First-principles data

compound, system, method, remark, C_Q (e²qQ/h) of ⁶⁷Zn [MHz], quadrupole asymmetry parameter η
reduced-density amorphous InGaZnO4 (ρ = 5.24 g cm⁻³), "Zn atom (bonded to 4 O; 2.16 Å from the defect) at an O vacancy holding one H (charge +1; as H on metal; the missing O was bonded to 2 In and 2 Zn; nearest metals In at 2.0 Å, Zn at 2.2 Å, In at 2.2 Å, Zn at 2.3 Å and Ga at 3.4 Å)", DFT-r2SCAN, such values missed their lab check; a learned potential made the glass, 38.5, 0.62